At the r²SCAN+U level, Ca3CeMn4O12 (Pm) shows a net magnetization of 0.75 T and a spin polarization ratio at the Fermi level of 100 %.